Calculated properties

With r²SCAN, we obtain for the (201) surface of Zn2HfO4 in C2/m (ending in O over Zn) a calculated gap at face of 2.64 eV.

Calculations on the (11-20) surface of MgInGaF6 in P312 (ending in F over F and F) with r²SCAN yield a calculated gap at face of 4.14 eV.